DFT results

tetragonal CdGaSn2 [P4/mmm] by DFT (r2SCAN) -> isotropically averaged Drude plasma energy 9.784 eV, ħω_p,ab 10.49 eV, free-carrier plasma energy in the c direction 8.199 eV, ⟨ρλ⟩ (orientational average) 7.605 10⁻¹⁶ Ω m², resistivity–mean free path product in the basal plane 6.636 10⁻¹⁶ Ω m², ρ0 × λ (∥ c) 10.74 10⁻¹⁶ Ω m²
orthorhombic NiCu2Al3 [Cmmm] by DFT-PBEsol (remark: doubtful) -> isotropically averaged Drude plasma energy 6.648 eV
cubic Ti3TaN [Pm-3m] by DFT-PBEsol -> isotropically averaged Drude plasma energy 4.483 eV, ⟨ρλ⟩ (orientational average) 10.99 10⁻¹⁶ Ω m², Poisson's ratio (Hill) 0.282, aggregate compressional wave velocity VP 6.365 km s⁻¹, transverse sound velocity vt of the polycrystalline aggregate 3.505 km s⁻¹, ΘD (elastic) 481.8 K
cubic Ba2AuCu [Fm-3m] by DFT-PBEsol -> isotropically averaged Drude plasma energy 5.248 eV, ⟨ρλ⟩ (orientational average) 10.96 10⁻¹⁶ Ω m², Poisson's ratio (Hill) 0.309, aggregate compressional wave velocity VP 2.655 km s⁻¹, transverse sound velocity vt of the polycrystalline aggregate 1.396 km s⁻¹, ΘD (elastic) 150.9 K
BaAlZn2Ga2 [P-3m1] by DFT (r2SCAN) -> isotropically averaged Drude plasma energy 5.674 eV, ħω_p,ab 6.499 eV, free-carrier plasma energy in the c direction 3.476 eV, ⟨ρλ⟩ (orientational average) 13.55 10⁻¹⁶ Ω m², resistivity–mean free path product in the basal plane 10.74 10⁻¹⁶ Ω m², ρ0 × λ (∥ c) 28.42 10⁻¹⁶ Ω m²
tetragonal Hf2Zr2C [P4/mmm] by DFT (r2SCAN) -> isotropically averaged Drude plasma energy 3.627 eV, ħω_p,ab 3.613 eV, free-carrier plasma energy in the c direction 3.656 eV, ⟨ρλ⟩ (orientational average) 12.43 10⁻¹⁶ Ω m², resistivity–mean free path product in the basal plane 12.77 10⁻¹⁶ Ω m², ρ0 × λ (∥ c) 11.79 10⁻¹⁶ Ω m²
tetragonal CaSc2Au3 [P4/mmm], in the CaY2Au3 lattice by DFT (r2SCAN) (remark: doubtful: a control may not isolate what it is meant to, or may not be quite as described) -> isotropically averaged Drude plasma energy 4.544 eV, free-carrier plasma energy in the c direction 2.999 eV, ⟨ρλ⟩ (orientational average) 13.51 10⁻¹⁶ Ω m², ρ0 × λ (∥ c) 23.10 10⁻¹⁶ Ω m²
trigonal HfPdTe4 [P-3m1] by DFT-PBEsol (remark: doubtful) -> isotropically averaged Drude plasma energy 2.813 eV, ħω_p,ab 3.093 eV, free-carrier plasma energy in the c direction 2.149 eV
Mg3AuN [Pm-3m] by DFT-PBEsol -> isotropically averaged Drude plasma energy 5.010 eV, ⟨ρλ⟩ (orientational average) 15.33 10⁻¹⁶ Ω m², Poisson's ratio (Hill) 0.258, aggregate compressional wave velocity VP 5.076 km s⁻¹, transverse sound velocity vt of the polycrystalline aggregate 2.901 km s⁻¹, ΘD (elastic) 388.2 K
cubic BaSn2 [Fd-3m] by DFT-PBEsol -> isotropically averaged Drude plasma energy 3.551 eV, ⟨ρλ⟩ (orientational average) 32.27 10⁻¹⁶ Ω m²
tetragonal LaSnN [P4/nmm] by DFT-PBEsol -> isotropically averaged Drude plasma energy 4.173 eV, ħω_p,ab 5.025 eV, free-carrier plasma energy in the c direction 1.323 eV, ⟨ρλ⟩ (orientational average) 13.73 10⁻¹⁶ Ω m², resistivity–mean free path product in the basal plane 9.685 10⁻¹⁶ Ω m², ρ0 × λ (∥ c) 83.13 10⁻¹⁶ Ω m²
orthorhombic BaAgAl2Si [Imm2], in the BaMgAl2Si lattice by DFT-PBEsol (remark: doubtful) -> isotropically averaged Drude plasma energy 3.826 eV, ⟨ρλ⟩ (orientational average) 23.32 10⁻¹⁶ Ω m²